## initially bare Ru(0001), then modified (added Cl: 5.3 per nm²), recoil ejection of RuCl from the surface, kick along the outward normal to the group fragment of 1 Ru and 1 Cl as a whole with ligands that it shared with its neighbours, which has 9 Ru-Ru and 2 Cl-Ru bonds to the surface and whose Ru lies 1.96 Å below the highest atom, 0.76 nm² cell at 0 K, one trajectory after a recoil of 9.321 eV
r²SCAN molecular dynamics results
greatest force pulling the fragment of 1 Ru and 1 Cl back: 3.38 eV/Å
rise of the fragment of 1 Ru and 1 Cl at the greatest force: 0.54 Å
angle of its flight from the normal (as the fragment of 1 Ru and 1 Cl comes clear): 27 degrees
kinetic energy of its lateral motion (as the fragment of 1 Ru and 1 Cl comes clear): 0.10 eV
kinetic energy of its rotation and vibration (as the fragment of 1 Ru and 1 Cl comes clear): 0.41 eV
kinetic energy of the slab (as the fragment of 1 Ru and 1 Cl comes clear): 0.26 eV